Computed values

compound  space group  method  electron density-of-states effective mass [mₑ]  lightest principal electron mass [mₑ]  largest principal value of the conduction-band effective mass tensor [mₑ]  energy separation to the next conduction band at the CBM [eV]  DOS effective mass md* for holes [mₑ]  minimum eigenvalue of the hole effective-mass tensor [mₑ]
monoclinic Bi₂CaMn₂  No. 11  DFT (r2SCAN)  1.44  0.46  3.26  0.12  1.60  0.23